First-principles data

Within MEAM (force field), molybdenum(1 1 1) surface [No. 229] (4.5 Å film) is found to have a surface energy of 3.14 J/m². In the lab, Mo (bcc, Im-3m) shows a mean surface energy of 2.2 J/m². Within DFT-LDA, TiGeSi(0 0 1) surface [No. 15] (4.4 Å film) is found to have a surface energy of 1.90 J/m². Ga3Al2P2As3(11-20) surface [No. 160] (4.0 Å film) was studied in PBE+D3 (remark: doubtful: it includes the strain energy of another functional's geometry), where its surface energy equals 0.71 J/m². Within DFT (PBE), Fe2CoNi(0 0 1) surface [No. 63] (4.1 Å film) is found to have a surface energy of 1.98 J/m². Within WC, MgCdZn3S5(11-20) surface [No. 160] (3.8 Å film) (remark: doubtful: it includes the strain energy of another functional's geometry) is found to have a surface energy of 0.46 J/m². rock-salt strontia(0 0 1) surface [No. 225] (10.4 Å film) was studied in DFT (PBEsol) (remark: doubtful: it includes the strain energy of another functional's geometry), where its surface energy equals 0.60 J/m². Within DFT (PBE), the (111) surface of Co [Fm-3m] (8.0 Å film) (remark: doubtful: it includes the strain energy of another functional's geometry) is found to have a surface energy of 2.04 J/m². As measured, Co (Fm-3m) has a mean surface energy of 2.282 J/m² (high temperature, near melting point). cesium triiodide(0 0 1) surface [No. 62] (15.7 Å film) was studied in PBEsol+D3(BJ) (remark: doubtful: it includes the strain energy of another functional's geometry), where its surface energy equals 0.18 J/m².